Simulation summary

With r2SCAN meta-GGA, we obtain for Sr3Cu2O4 (C2/c) a formation energy per atom of -2.1 eV atom⁻¹.

With r2SCAN meta-GGA, we obtain for Co2Hf2NbN5 (C2/m) a formation energy per atom of -1.1 eV atom⁻¹.

With a learned potential, on a structure that the potential relaxed and DFT didn't, we obtain for SrTa3H5 (P4/nmm) a mean atomic volume of the structure optimised with a machine-learned potential and not with DFT of 11.15 A^3/atom, a MLIP formation energy (MLIP-relaxed structure, no DFT relaxation) of -0.227 eV atom⁻¹ and a ML-potential decomposition energy (negative if stable, structure relaxed by the potential and not by DFT) of 122 meV per atom.

Calculations on PF3 (P2_12_12_1) with r2SCAN+rVV10 yield a formation energy per atom of -2.5 eV atom⁻¹.

With r2SCAN+rVV10, we obtain for TaO2(NO3) (P-42_1m) a calculated minimum vertical gap between the valence and conduction bands of 3.96 eV.

Calculations on Cu3ScO3 (Pnna) with r2SCAN+rVV10 yield a formation energy per atom of -1.7 eV atom⁻¹.

With r2SCAN meta-GGA, we obtain for MgGa2MoS6 (C2/c) a largest site-resolved magnetic moment of 1.30 μ_B, a magnetization of 0.00 T and a FM stabilisation energy against the most favourable competing order of -17.3 meV per magnetic atom.

Calculations on BaB5O4 (Pmn2_1) with DFT (PBEsol) yield a calculated band gap of 0.8 eV.

Calculations on InGaV2O6 (Pna2_1) with HSE06 hybrid DFT yield a calculated minimum vertical gap between the valence and conduction bands of 2.53 eV and a ρ of 5.67 g/cm³.

Calculations on ZrAsF (P1) with r2SCAN+rVV10 yield a formation energy per atom of -2.3 eV atom⁻¹.

With r2SCAN meta-GGA, we obtain for Fe2Pd3 (Cmcm) a magnetic polarization (J = μ_0M) from r2SCAN of 1.23 T, a self-consistent anisotropy field B_a at the r2SCAN level of 1.4 T, a theoretical limit of the maximum energy product (self-consistent r2SCAN) of 302 kJ/m³ and a self-consistent r2SCAN magnetic hardness parameter of 0.75.

With r2SCAN meta-GGA, we obtain for LaRhSiO5 (P2_12_12_1) (no spin) a V/N of 12 A^3/atom.

With r2SCAN+U+rVV10, we obtain for NiFe2Cl6 (C2) a ρ of 3.36 g/cm³ and a ΔE vs. competing phases of 2 meV per atom.

Calculations on SrSiF6·2H2O (C2/m) with HSE06 hybrid DFT yield a calculated band gap of 8.0 eV.

With r2SCAN+rVV10, we obtain for PdCu2Bi (P1) a V/N of 17 A^3/atom.

With r2SCAN+rVV10, we obtain for CPN3 (P3) (remark: the magnetic order is undecided) a net magnetization of 0.0 μ_B/atom.